Calculated properties

LuU2O2Se3 (I4/mmm) / r2SCAN meta-GGA / calculated density 9.09 g/cc / signed distance to the hull of all other phases (positive above) -18 meV/atom / cohesive energy (E_coh) 6.18 eV atom⁻¹ / density of states at the Fermi level 0.44 per eV per atom
BaTm2Se4 (Pnma) / r²SCAN+rVV10 / degree of elongation of the equilibrium particle shape 1.01 / equilibrium morphology flatness 1.041 / fraction of the Wulff shape covered by the predominant {hkl} family 33 % / Wulff-averaged surface energy 0.80 J m-2 / formation energy ΔE_f for a 5 nm crystallite -2.137 eV atom⁻¹ / sphericity of the Wulff shape 0.94